Compound; Symmetry; Method; Average volume per atom [Å^3/atom]
Mg3SeTe2; P63mc, hexagonal; SevenNet-l3i5 (machine-learned potential); 32
BaPbTi2O6; Amm2; MACE-MPA-0 (machine-learned potential); 13